First-principles data

## pyridine adsorbed on bare TiC(100), coverage 0.82 per nm², intact
r2SCAN+rVV10 results
d_min(N_ads-Ti_surf): 2.34 Å